Computed values

Crystal & Case & Functional & Remark & Result \\
\hline
thermal ALD of Mo on Mo(110) from MoBr4, then N2H4 & doses: 10 Pa for 2 s then 100 Pa for 10 s, with 5 s purges & a mean-field microkinetic model on RPBE//rev-vdW-DF2 (worse than guessing on published processes) & this model missed its lab check; saturation is unsure, as dense layers rebuild the surface; no growth of Mo, with solid MoN favoured; that may be false, as this functional puts deposition too far uphill & net GPC (Mo, 100 °C) 0.00 atoms/nm² \\
three-pulse thermal ALD process for MoSi$_{2}$ with Mo(PF$_{3}$)$_{6}$ first, SiHCl$_{3}$ second and H$_{2}$ third on Si-terminated tetragonal MoSi$_{2}$(112) & doses: 10 Pa for 2 s then 100 Pa for 10 s then 100 Pa for 10 s, with 5 s purges & a mean-field microkinetic model on optB88-vdW//rev-vdW-DF2 (worse than guessing on published processes) & this model missed its lab check; no growth of MoSi2; that may be false, as this functional puts deposition too far uphill & net GPC (Mo, 100 °C) 0.00 atoms/nm²; net GPC (Si, 100 °C) 0.00 atoms/nm²; net GPC (Mo, 200 °C) 0.00 atoms/nm²; net GPC (Si, 200 °C) 0.00 atoms/nm²; net GPC (Mo, 300 °C) 0.00 atoms/nm²; net GPC (Si, 300 °C) 0.00 atoms/nm² \\